Computed values

When the reaction O-[C4H12NSi]* + Ru(EtCp)(dmpd) → O-Ru(EtCp)* + [C4H12NSi]dmpd (Ru(EtCp)(dmpd) = (2,4-dimethylpentadienyl)(ethylcyclopentadienyl)ruthenium) at a full inhibitor layer of bis(dimethylamino)dimethylsilane (bound by SiMe2(NMe2)2 + H* → SiC4H12N* + C2H7N; 2.1 per nm²) on amorphous SiO2 with 4.1 OH/nm² (supercell area of 1.45 nm²) is calculated with r²SCAN+rVV10 (remark: not checked against measurements; from a constrained structure, not a true saddle; one patch of a glass that a learned potential made; the slab has a lower form), the transition-state energy (relative to the separated reactants) is 3.17 eV and the activation barrier (from the adsorbed state) is 3.97 eV.